{"formula": "CdIn2Te4", "sg": "I-42m", "xc": "r²SCAN+rVV10", "static permittivity": 12}